## gas-phase reaction TiF4 + H2S → TiF3(SH) + HF
r²SCAN-D4//PBE0-D3(BJ) results
remark: not checked against measurements
reaction enthalpy at 298 K: 85.8 kJ/mol

## gas-phase reaction Zn(tBu)2 → ZnH(tBu) + Me2C=CH2
ωB97M-V//PBE0-D3(BJ) results
remark: not checked against measurements
reaction enthalpy at 298 K: 67.7 kJ/mol
Gibbs energy of reaction at 298 K and 1 bar: 18 kJ/mol
Gibbs energy of reaction at 500 K and 1 bar: -18 kJ/mol
Gibbs energy of reaction at 700 K and 1 bar: -54 kJ/mol

## the gas-phase reaction Hf(CH3O)3Cp + SiF(OH)(OSiH3)2 → Hf(OSiF(OSiH3)2)(CH3O)2Cp + CH3OH, second reactant: a molecular model of a silanol beside a fluoride; surface modeled: silica
PBE0-D3(BJ)//ωB97X-D3(BJ) results
remark: not checked against measurements
reaction enthalpy at 298 K: -38.3 kJ/mol

## gas-phase reaction CF2CCHC(CF2)OH → CF2CCCCF2 + H2O
r²SCAN+rVV10//PBE0-D3(BJ) results
remark: not checked against measurements
reaction enthalpy at 298 K: 116.9 kJ/mol

## gas-phase reaction SiBrI3 → SiBrI + I2
r²SCAN-D4//PBE0-D3(BJ) results
remark: not checked against measurements
reaction enthalpy at 298 K: 285.3 kJ/mol

## gas-phase reaction ZnCl(NiPr2) → ZnHCl + iPrN=CMe2
ωB97M-V//PBE0-D3(BJ) results
remark: not checked against measurements
reaction enthalpy at 298 K: 78.4 kJ/mol
Gibbs energy of reaction at 298 K and 1 bar: 30 kJ/mol
Gibbs energy of reaction at 500 K and 1 bar: -4 kJ/mol
Gibbs energy of reaction at 700 K and 1 bar: -39 kJ/mol

## gas-phase formation of BCl2I and HCl from BCl3 and HI by protonolysis
PBE0-D3(BJ)//ωB97X-D3(BJ) results
reaction enthalpy at 298 K: 25.8 kJ/mol

## gas-phase reaction ZnEt2 + H2O → ZnEt(OH) + C2H6
CCSD(T)//PBE0-D3(BJ) results
remark: not checked against measurements
reaction enthalpy at 298 K: -71.9 kJ/mol